DFT results

* bare W(110) versus amorphous Si3N4 with surface densities of 4.3 nm⁻² NH2 and 4.3 nm⁻² NH, initial uptake of tetraisopropoxohafnium with no inhibitor, precursor partial pressure 10 Pa: transition-state theory on rev-vdW-DF2//r2SCAN+rVV10 (no better than guessing on published processes) (remark: this method missed its lab check on sticking probabilities; first steps on ideal surfaces, not a film's selectivity; one patch of a glass that a learned potential made; the slab has a lower form; this approach missed its lab check on selectivity; uptake on W(110) may be too high) log10 of the uptake rate ratio of W(110) to Si3N4 at 150 °C 0.1, log10 of the uptake rate ratio of W(110) to Si3N4 at 250 °C 1.6, log10 of the uptake rate ratio of W(110) to Si3N4 at 350 °C 2.9